First-principles data

Q: What does r²SCAN+rVV10 give for ScInCrF₆ (C2, #5)?
A: The net magnetic moment is 0.44 μB/atom.

Task: estimate the HSE06 result for the (101) face of Sc₃CoCu₂ (P4/mmm, #123) (film 9.0 angstroms in thickness).
Answer: net magnetic moment 0.07 μB/atom